{"formula": "lanthanum tantalum oxynitride", "sg": "P2₁/c", "xc": "r2SCAN", "2p-projected electron count per O site in the occupied bands": 4.9, "occupied O 2p band centre relative to the VBM [eV]": -3.53, "2p-projected electron count per N site in the occupied bands": 4.1, "occupied N 2p band centre relative to the VBM [eV]": -2.21}
{"formula": "C24H34Cl4N2O4Ti", "sg": "P-1", "xc": "r2SCAN with spin–orbit coupling", "spin-splitting energy ΔE (VB) [meV]": 0.00, "valence-band spin-splitting constant [eV Å]": 0.00, "CB spin splitting [meV]": 0.00, "conduction band spin splitting parameter αc [eV Å]": 0.00}
{"formula": "CsPuBr2Cl6", "sg": "P-1", "xc": "r2SCAN+U", "magnetic moment on the plutonium atom [μB]": 3.30}
{"formula": "Zr-Ru compound Zr₂Ru", "sg": "P4/mmm", "xc": "r2SCAN", "ε″ (interband, 0.5 eV)": 64, "ε″ (interband, 0.75 eV)": 54, "ε″ (interband, 1 eV)": 33, "ε″ (interband, 1.25 eV)": 37, "ε″ (interband, 1.5 eV)": 35, "ε″ (interband, 2 eV)": 23}